Computed values

formula & space group & theory & result \\
\hline
monoclinic Cs₃Cr₂O₈H & C2/c, no. 15 & r²SCAN & me* at 2° from a 4.7 mₑ; b-axis electron effective mass 12 mₑ; electron effective mass at 2° from c* 34 mₑ \\
tetragonal BaCuAs & I4₁md, no. 109 & r²SCAN+rVV10 & conduction-band effective mass parallel to the ab plane 0.15 mₑ; me* along c 0.099 mₑ \\
orthorhombic Ba₂BiScTi₂O₉ & Cmmm, no. 65 & r²SCAN & electron effective mass along the a axis 0.41 mₑ; me* along c 0.84 mₑ; b-axis electron effective mass 3.8 mₑ \\
C6H14Cl2MnN2O4 & P21 & r²SCAN+rVV10 & effective electron mass at 12° to the [10−1] direction 9.6 mₑ; effective electron mass at 3° to the [101] direction 18 mₑ \\
Ca6Mg5Al2Si11O36 & P1 & r²SCAN & effective electron mass at 18° to the [111] direction 0.43 mₑ; effective electron mass at 3° to the [1−10] direction 0.48 mₑ; effective electron mass at 10° to the [11−1] direction 0.50 mₑ \\
triclinic C₁₂H₁₃N₃ & P-1, no. 2 & r²SCAN+rVV10 & effective electron mass at 14° to the [10−1] direction 3.0 mₑ; me* (19° from a*) 3.9 mₑ; electron effective mass me* (5° off the b-axis) 5.6 mₑ \\
Be2TeS & I-42d & r²SCAN & conduction-band effective mass parallel to the ab plane 0.31 mₑ; me* along c 0.55 mₑ \\
triclinic C₁₂H₁₁CdN₅O₆ & P-1, no. 2 & r²SCAN+rVV10 & effective electron mass at 4° to the [1−10] direction 16 mₑ; conduction-band effective mass along the [110] axis 20 mₑ \\
triclinic GeSbF₅ & P1, no. 1 & r²SCAN+rVV10 & effective electron mass at 16° to the [110] direction 1.1 mₑ; effective electron mass at 12° to the [1−11] direction 1.9 mₑ; effective electron mass at 17° to the [011] direction 14 mₑ \\
double perovskite Ca₂CrSbO₆ & - & r²SCAN+U & b-axis electron effective mass 1.1 mₑ; electron effective mass at 16° from c* 1.1 mₑ; me* at 16° from a 1.3 mₑ \\
monoclinic La₄MgTe₇ & Cm, no. 8 & r²SCAN+rVV10 & b-axis electron effective mass 0.34 mₑ; me* at 3° from a 0.70 mₑ; electron effective mass at 3° from c* 1.9 mₑ \\
orthorhombic Cs₂KNaS₂ & Ibam, no. 72 & r²SCAN+rVV10 & electron effective mass along the a axis 0.38 mₑ; me* along c 0.40 mₑ; b-axis electron effective mass 0.56 mₑ \\